{"formula": "ZnNiMg", "sg": "Imma, No. 74", "xc": "SCAN+rVV10", "remark": "doubtful: it includes the strain energy of another functional's geometry", "E_form [eV/atom]": -0.30}
{"formula": "Zn6Se5O", "sg": "Pm", "xc": "SOGGA", "E_form [eV/atom]": -0.67}
{"formula": "Ba3Sb2S4Te2", "sg": "R-3m, No. 166", "xc": "rVV10", "E_form [eV/atom]": -1.33}
{"formula": "YZr5Al4", "sg": "P4/mmm", "xc": "DFT-LDA", "remark": "doubtful: it includes the strain energy of another functional's geometry", "E_form [eV/atom]": -0.32}
{"formula": "Al4Ga2CuLa", "sg": "P4/mmm, No. 123", "xc": "r2SCAN+SOC", "E_form [eV/atom]": -0.45}
{"formula": "Sc2GeS", "sg": "I-42d", "xc": "DFT (r2SCAN)", "E_form [eV/atom]": -1.05}
{"formula": "ZnMg4O5", "sg": "I4/mmm, No. 139", "xc": "DFT (r2SCAN)", "E_form [eV/atom]": -2.74}
{"formula": "Sr2ZnO3", "sg": "Immm", "xc": "RPA@r2SCAN", "E_form [eV/atom]": -2.51}
{"formula": "Al3BN2Sb2", "sg": "Cm, No. 8", "xc": "PET-OMat-S (machine-learned potential)", "E_form [eV/atom]": -0.24}
{"formula": "RhLaSi", "sg": "P4/nmm, No. 129", "xc": "DFT (PBEsol)", "E_form [eV/atom]": -0.98}
{"formula": "LuCaSeS", "sg": "R3m, No. 160", "xc": "DFT (PBEsol)", "E_form [eV/atom]": -1.96}
{"formula": "Ni2Nb", "sg": "P6/mmm, No. 191", "xc": "r2SCAN+rVV10", "E_form [eV/atom]": -0.10}